DFT results

| compound | symmetry | theory | remark | result |
|---|---|---|---|---|
| IrTi$_3$Zr$_2$ | R$\bar{3}$m | DFT-LDA | doubtful: it includes the strain energy of another functional's geometry | heat of formation -0.44 eV per atom |
| Ti2Te5S | Pm | r2SCAN+D3(BJ) | - | D(E) averaged from about 0.4 eV below to about 0.4 eV above E$_F$ 0.277 states/eV per atom; maximum zone-centre phonon frequency ω$_{max}$ of the modelled cell 354.5 cm^-1; mixing energy relative to TiS$_3$ and TiTe$_3$ in the P21/m structure 23.36 meV atom⁻¹ |